First-principles data

Crystal & Symmetry & Theory & Result \\
\hline
GaPd$_{6}$Hf & P4/mmm & DFT (r2SCAN) & field gradient Vzz (Hf) -0.35 ×10²¹ V/m²; field gradient's asymmetry (Hf) 0.00; quadrupole coupling size (Hf) 28.3 MHz; highest NQR line (Hf) 6.07 MHz; field gradient Vzz (Ga) 0.17 ×10²¹ V/m²; field gradient's asymmetry (Ga) 0.00 \\
ThCu5In & Pnma & DFT (r2SCAN) & field gradient Vzz (Th) 2.78 ×10²¹ V/m²; field gradient's asymmetry (Th) 0.19; quadrupole coupling size (Th) 209 MHz; highest NQR line (Th) 62.3 MHz; field gradient Vzz (In) -5.76 ×10²¹ V/m²; field gradient's asymmetry (In) 0.11 \\
gold chromium telluride AuCr$_{2}$Te$_{4}$ & Fd$\bar{3}$m & r2SCAN+rVV10 & field gradient Vzz (Au) 0.00 ×10²¹ V/m²; field gradient Vzz (Cr) -0.53 ×10²¹ V/m²; field gradient's asymmetry (Cr) 0.00; quadrupole coupling size (Cr) 1.92 MHz; highest NQR line (Cr) 0.958 MHz; field gradient Vzz (Te) 13.1 ×10²¹ V/m² \\
Ag$_{3}$CaBa$_{2}$Sb$_{4}$ & P$\bar{4}$m2 & r2SCAN+rVV10 & field gradient Vzz (Ba) 3.56 ×10²¹ V/m²; field gradient's asymmetry (Ba) 0.34; quadrupole coupling size (Ba) 20.3 MHz; highest NQR line (Ba) 10.3 MHz; field gradient Vzz (Ca) -0.49 ×10²¹ V/m²; field gradient's asymmetry (Ca) 0.00 \\
RhAsSe & Pca2$_{1}$ & DFT (r2SCAN) & field gradient Vzz (Se) 14.4 ×10²¹ V/m²; field gradient's asymmetry (Se) 0.05 \\
Sb(CH$_{3}$)(N$_{3}$)$_{2}$ & P$\bar{1}$ & r2SCAN+rVV10 & field gradient Vzz (Sb) -71.9 ×10²¹ V/m²; field gradient's asymmetry (Sb) 0.20; quadrupole coupling size (Sb) 944 MHz; highest NQR line (Sb) 281 MHz; field gradient Vzz (C) 0.87 ×10²¹ V/m²; field gradient's asymmetry (C) 0.26 \\
InKAs & C2/m & r2SCAN+rVV10 & field gradient Vzz (K) 1.12 ×10²¹ V/m²; field gradient's asymmetry (K) 0.90; quadrupole coupling size (K) 1.64 MHz; highest NQR line (K) 0.923 MHz; field gradient Vzz (In) -6.29 ×10²¹ V/m²; field gradient's asymmetry (In) 0.73 \\
Pd$_{6}$ZrMg & P4/mmm & DFT (r2SCAN) & field gradient Vzz (Mg) 0.25 ×10²¹ V/m²; field gradient's asymmetry (Mg) 0.00; quadrupole coupling size (Mg) 1.21 MHz; highest NQR line (Mg) 0.363 MHz; field gradient Vzz (Zr) -2.66 ×10²¹ V/m²; field gradient's asymmetry (Zr) 0.00 \\
ZnMn$_{8}$Ta$_{3}$ & P3m1 & DFT (r2SCAN) & field gradient Vzz (Zn) 1.42 ×10²¹ V/m²; field gradient's asymmetry (Zn) 0.71; quadrupole coupling size (Zn) 4.20 MHz; highest NQR line (Zn) 1.17 MHz \\
ReGdB$_{4}$ & Pbam & DFT (r2SCAN) & field gradient Vzz (Gd) -6.79 ×10²¹ V/m²; field gradient's asymmetry (Gd) 0.82; quadrupole coupling size (Gd) 209 MHz; highest NQR line (Gd) 115 MHz; field gradient Vzz (Re) 8.89 ×10²¹ V/m²; field gradient's asymmetry (Re) 0.38 \\
MnZnLa$_{2}$O$_{6}$ & R$\bar{3}$ & r2SCAN+U & field gradient Vzz (O) 6.64 ×10²¹ V/m²; field gradient's asymmetry (O) 0.18; quadrupole coupling size (O) 4.11 MHz; highest NQR line (O) 1.23 MHz \\
Ni$_{2}$Sr$_{3}$As$_{4}$ & C2/m & DFT (r2SCAN) & field gradient Vzz (Ni) 3.07 ×10²¹ V/m²; field gradient's asymmetry (Ni) 0.03; quadrupole coupling size (Ni) 12.0 MHz; highest NQR line (Ni) 6.02 MHz \\
Mn2Ga2Si & P-3m1 & DFT (r2SCAN) & field gradient Vzz (Mn) 1.16 ×10²¹ V/m²; field gradient's asymmetry (Mn) 0.00; quadrupole coupling size (Mn) 9.29 MHz; highest NQR line (Mn) 2.79 MHz; field gradient Vzz (Ga) -8.11 ×10²¹ V/m²; field gradient's asymmetry (Ga) 0.00 \\
RhLa$_{4}$Se$_{2}$S & P2/m & r2SCAN+rVV10 & field gradient Vzz (Rh) -13.6 ×10²¹ V/m²; field gradient's asymmetry (Rh) 0.17; field gradient Vzz (S) 0.83 ×10²¹ V/m²; field gradient's asymmetry (S) 0.29; quadrupole coupling size (S) 1.39 MHz; highest NQR line (S) 0.704 MHz \\
In$_{12}$PtLa$_{4}$ & Im$\bar{3}$m & DFT (r2SCAN) & field gradient Vzz (La) 6.56 ×10²¹ V/m²; field gradient's asymmetry (La) 0.00; quadrupole coupling size (La) 32.7 MHz; highest NQR line (La) 7.00 MHz; field gradient Vzz (Pt) 0.00 ×10²¹ V/m² \\
AuRh$_{2}$Sc$_{4}$ & R$\bar{3}$m & DFT (r2SCAN) & field gradient Vzz (Rh) -0.83 ×10²¹ V/m²; field gradient's asymmetry (Rh) 0.00 \\
InHf$_{6}$N & R$\bar{3}$ & DFT (r2SCAN) & field gradient Vzz (Hf) 15.6 ×10²¹ V/m²; field gradient's asymmetry (Hf) 0.87; quadrupole coupling size (Hf) 1273 MHz; highest NQR line (Hf) 251 MHz; field gradient Vzz (In) 3.92 ×10²¹ V/m²; field gradient's asymmetry (In) 0.00 \\
Mo$_{2}$YLaSi$_{2}$C & Cm & DFT (r2SCAN) & field gradient Vzz (La) -2.48 ×10²¹ V/m²; field gradient's asymmetry (La) 0.07; quadrupole coupling size (La) 12.3 MHz; highest NQR line (La) 2.64 MHz; field gradient Vzz (Y) 1.77 ×10²¹ V/m²; field gradient's asymmetry (Y) 0.46 \\
AlGaMnO$_{4}$ & Cmcm & r2SCAN+U & field gradient Vzz (Mn) 2.44 ×10²¹ V/m²; field gradient's asymmetry (Mn) 0.01; quadrupole coupling size (Mn) 19.5 MHz; highest NQR line (Mn) 5.83 MHz; field gradient Vzz (Ga) 7.60 ×10²¹ V/m²; field gradient's asymmetry (Ga) 0.66 \\
MgPtZn & P-6m2 & DFT (r2SCAN) & field gradient Vzz (Mg) 0.02 ×10²¹ V/m²; field gradient Vzz (Zn) 9.74 ×10²¹ V/m²; field gradient's asymmetry (Zn) 0.00; quadrupole coupling size (Zn) 28.7 MHz; highest NQR line (Zn) 8.62 MHz \\
IrRh$_{2}$CoLa$_{6}$ & R3 & DFT (r2SCAN) & field gradient Vzz (Co) -1.93 ×10²¹ V/m²; field gradient's asymmetry (Co) 0.00; quadrupole coupling size (Co) 19.6 MHz; highest NQR line (Co) 4.20 MHz \\
tetragonal TiMg$_{2}$O$_{4}$ & - & DFT (r2SCAN) & field gradient Vzz (Ti) -1.34 ×10²¹ V/m²; field gradient's asymmetry (Ti) 0.24; quadrupole coupling size (Ti) 7.99 MHz; highest NQR line (Ti) 1.70 MHz \\
C$_{24}$H$_{24}$B$_{2}$O$_{6}$ & P$\bar{1}$ & r2SCAN+rVV10 & field gradient Vzz (B) 2.55 ×10²¹ V/m²; field gradient's asymmetry (B) 0.92; quadrupole coupling size (B) 2.51 MHz; highest NQR line (B) 1.42 MHz \\
Y$_{4}$BBr$_{6}$ & Pbam & r2SCAN+rVV10 & field gradient Vzz (B) 0.11 ×10²¹ V/m²; field gradient's asymmetry (B) 0.75; quadrupole coupling size (B) 0.105 MHz; highest NQR line (B) 0.057 MHz \\
CaFeF6 & P-1 & r2SCAN+U & field gradient Vzz (Ca) 3.35 ×10²¹ V/m²; field gradient's asymmetry (Ca) 0.57; quadrupole coupling size (Ca) 3.31 MHz; highest NQR line (Ca) 0.685 MHz; field gradient Vzz (Fe) 8.35 ×10²¹ V/m²; field gradient's asymmetry (Fe) 0.58 \\
MgCu$_{2}$Cs$_{2}$Br$_{6}$ & C2/m & r2SCAN+rVV10 & field gradient Vzz (Cs) 1.75 ×10²¹ V/m²; field gradient's asymmetry (Cs) 0.01; quadrupole coupling size (Cs) 0.145 MHz; highest NQR line (Cs) 0.031 MHz; field gradient Vzz (Cu) 10.9 ×10²¹ V/m²; field gradient's asymmetry (Cu) 0.00 \\
In$_{3}$Mg$_{2}$Ca$_{3}$ & Immm & DFT (r2SCAN) & field gradient Vzz (Mg) -0.27 ×10²¹ V/m²; field gradient's asymmetry (Mg) 0.90; quadrupole coupling size (Mg) 1.29 MHz; highest NQR line (Mg) 0.347 MHz \\
ZnMgYLa & P4mm & DFT (r2SCAN) & field gradient Vzz (Mg) -0.17 ×10²¹ V/m²; field gradient's asymmetry (Mg) 0.00; quadrupole coupling size (Mg) 0.808 MHz; highest NQR line (Mg) 0.242 MHz; field gradient Vzz (Zn) -0.73 ×10²¹ V/m²; field gradient's asymmetry (Zn) 0.00 \\
ReLi$_{5}$O$_{6}$ & C2/m & DFT (r2SCAN) & field gradient Vzz (Re) -6.31 ×10²¹ V/m²; field gradient's asymmetry (Re) 0.29; quadrupole coupling size (Re) 296 MHz; highest NQR line (Re) 87.4 MHz \\
La$_{4}$SbP$_{2}$ & Cmcm & r2SCAN+rVV10 & field gradient Vzz (Sb) -9.13 ×10²¹ V/m²; field gradient's asymmetry (Sb) 0.84; quadrupole coupling size (Sb) 120 MHz; highest NQR line (Sb) 32.5 MHz; field gradient Vzz (P) -0.62 ×10²¹ V/m²; field gradient's asymmetry (P) 0.56 \\
AlRu$_{2}$YC & Cmcm & DFT (r2SCAN) & field gradient Vzz (Y) 1.80 ×10²¹ V/m²; field gradient's asymmetry (Y) 0.21; field gradient Vzz (Ru) -4.75 ×10²¹ V/m²; field gradient's asymmetry (Ru) 0.66; quadrupole coupling size (Ru) 52.8 MHz; highest NQR line (Ru) 14.8 MHz \\
La2Pd2Te & P4/mbm & r2SCAN+rVV10 & field gradient Vzz (La) -6.59 ×10²¹ V/m²; field gradient's asymmetry (La) 0.58; quadrupole coupling size (La) 32.8 MHz; highest NQR line (La) 6.79 MHz; field gradient Vzz (Pd) 8.87 ×10²¹ V/m²; field gradient's asymmetry (Pd) 0.38 \\